Computed values

Within r2SCAN meta-GGA, the neutral In_i defect in InCu6O8Cl in Fm-3m (cell size N_atoms = 32) is found to have a density of states within about 0.4 eV of the Fermi level of 0.379 states/eV per atom. The (100) surface of RbICl in P-1 (4.6-Å-thick slab) was studied in DFT-LDA, where its electron affinity equals 3.82 eV. Within HSE06 hybrid DFT, Pb substituting for Sn in K2TiSnO6 in P4mm (1 in 4) is found to have a substitution energy of 2.62 eV. The Ge_In defect in ordered In0.5Al0.5Sb in R3m (biaxial ε_∥ = -1% in (0001) ({111} in cubic indices), 1/7 substitution) was studied in DFT-LDA (remark: doubtful), where its substitution energy equals 0.76 eV. Within BLYP, Sn2Ag4Se5 in R-3m is found to have a density of states within about 0.4 eV of the Fermi level of 0.473 states/eV per atom. The Cu_Zn defect (site 1 of 4) in ordered Mg0.375Hg0.125Zn0.5Te in P3m1 (1 in every 12 substituted) was studied in r²SCAN+D3(BJ)-ATM (remark: doubtful: the moment doesn't fit the electron count, so bands are partly filled on this k-mesh), where its theoretical widest gap near the Fermi level equals 0.970 eV and its theoretical gap between filled and empty levels equals 0.000 eV. Within SCAN+rVV10, the (110) surface of InGaSb2 in Pmc21 (15.4 Å film) is found to have an electron affinity of 4.15 eV. Within DFT-LDA, a two-dimensional (2D) nanosheet of Ga4In2Te5Se (remark: doubtful) is found to have an electron affinity of 3.90 eV.